Formula	Symmetry	System	Method	Average volume per atom [Å3/atom]
C15 CaPd2	-	pressure: 4.5 GPa	SevenNet-l3i5 (machine-learned potential)	19
Si5Ge7	C2, no. 5	-	PET-OMat-S (machine-learned potential)	20